Calculated properties

r²SCAN+rVV10 predicts that Cu2Te3Ti (space group Pmmn) has a formation energy ΔEcp relative to the most competing phases of 53 meV atom⁻¹.

r²SCAN gives PtSnS (space group R3) a formation energy ΔEcp relative to the most competing phases of 34 meV atom⁻¹.

r²SCAN predicts that AsK2LiO4 (space group P21) has a formation energy ΔEcp relative to the most competing phases of 13 meV atom⁻¹.

r²SCAN+rVV10 gives C8Cl4Mo2NO2 (space group Amm2) a formation energy ΔEcp relative to the most competing phases of 66 meV atom⁻¹, a cohesive energy per atom of 5.93 eV/atom and a density of states at the Fermi energy of 0.22 per eV per atom.

r²SCAN predicts that Fe8OsAl6Si9 (space group P-1) has a formation energy ΔEcp relative to the most competing phases of 43 meV atom⁻¹ and a cohesive energy per atom of 4.83 eV/atom.

r²SCAN gives O3RhSc (space group R3c) a formation energy ΔEcp relative to the most competing phases of 15 meV atom⁻¹.

r²SCAN+rVV10 predicts that cinnabar mercury(II) telluride has a formation energy ΔEcp relative to the most competing phases of 9 meV atom⁻¹.

r²SCAN+rVV10 predicts that BHN (space group Cm) has a formation energy ΔEcp relative to the most competing phases of 98 meV atom⁻¹.